Simulation summary

When a V_O + NH complex near the a-Al₂O₃/a-SiO₂ interface (0.6 Å into the amorphous Al2O3 from interface 1) is calculated with HSE06 (remark: one site in one model; not checked against measurements), the defect passivation energy versus isolated N₂ and H₂ molecules, negative if exothermic, EF at mid-gap of amorphous Al₂O₃ is -2.47 eV and the passivation reaction energy (negative if exothermic) from NH₃, releasing H₂, Fermi level at mid-gap of amorphous Al₂O₃ is -1.36 eV.

We ran HISS on an O vacancy with added NH near the interface of SiO2 on Si(001) (model 2) (1.4 Å into the amorphous SiO2 from interface 1) (remark: one site in one model; not checked against measurements) and found that its E_pass with N₂ and H₂ molecules, EF at midgap of Si, negative means exothermic is -2.48 eV and its passivation energy ΔE_pass with NH₃ as precursor and H₂ as by-product (negative = exothermic), EF at midgap of Si is -1.25 eV.

When a V_O–NH complex near the GeO₂/Ge(001) interface (0.4 Å into the amorphous GeO2 from interface 1) is calculated with HSE06 (remark: one site in one model; not checked against measurements), the E_pass with N₂ and H₂ molecules, EF at midgap of Ge, negative means exothermic is -1.26 eV and the passivation energy ΔE_pass with NH₃ as precursor and H₂ as by-product (negative = exothermic), EF at midgap of Ge is -0.15 eV.